Simulation summary

At the r²SCAN level, Sc2MoO6 (P212121) shows a theoretical density of 4.45 g/cm3, an energy relative to the most stable decomposition products of 40 meV/atom and an atomisation energy per atom of 6.48 eV per atom.
According to r²SCAN, H₃W₄ (I4̄3d, no. 220) has a theoretical density of 17.27 g/cm3, an energy relative to the most stable decomposition products of 389 meV/atom, an atomisation energy per atom of 5.17 eV per atom and a density of states at the Fermi level of 0.58 per eV per atom.
At the r²SCAN level, CaS₂Si₃ (R3̄m, no. 166) shows a theoretical density of 2.37 g/cm3, an energy relative to the most stable decomposition products of 84 meV/atom and an atomisation energy per atom of 4.61 eV per atom.
At the r²SCAN level, AlSi₆ (Pmm2, no. 25) (NM calculation) shows a theoretical density of 2.34 g/cm3, an atomisation energy per atom of 4.48 eV per atom and a density of states at the Fermi level of 0.083 per eV per atom.
At the r²SCAN level, S₂SrZn (Pnma, no. 62) shows a theoretical density of 3.96 g/cm3, an energy relative to the most stable decomposition products of 67 meV/atom and an atomisation energy per atom of 3.95 eV per atom.
At the r²SCAN level, O₆PtSi₂ (P2₁/c, no. 14) shows a theoretical density of 4.61 g/cm3, an energy relative to the most stable decomposition products of 72 meV/atom and an atomisation energy per atom of 5.71 eV per atom.
At the r²SCAN+rVV10 level, AgSbTe2 (P-3m1) shows a theoretical density of 6.80 g/cm3 and an atomisation energy per atom of 2.85 eV per atom. Experiment gives AgSbTe2 (Fm-3m) a density of 7.12 g/cm³ (X-ray density).
At the r²SCAN level, Se₂SiSr₄ (I4̄2d, no. 122) shows a theoretical density of 4.10 g/cm3, an energy relative to the most stable decomposition products of 80 meV/atom and an atomisation energy per atom of 3.89 eV per atom.
According to r²SCAN+rVV10, CrTe3 (P-31m) has a theoretical density of 5.91 g/cm3 and an atomisation energy per atom of 3.01 eV per atom.
According to r²SCAN+rVV10, C₁₂F₆KP (P1̄, no. 2) has a theoretical density of 2.22 g/cm3, an energy relative to the most stable decomposition products of 46 meV/atom, an atomisation energy per atom of 6.30 eV per atom and a density of states at the Fermi level of 0.00 per eV per atom.
At the r²SCAN level, Fe₂La₃Si₄ (Amm2, no. 38) shows a theoretical density of 5.67 g/cm3, an atomisation energy per atom of 5.00 eV per atom and a density of states at the Fermi level of 0.644 per eV per atom.
At the r²SCAN level, BPt₂Ta (Cmcm, no. 63) (NM calculation) shows a theoretical density of 17.84 g/cm3, an atomisation energy per atom of 6.93 eV per atom and a density of states at the Fermi level of 0.244 per eV per atom.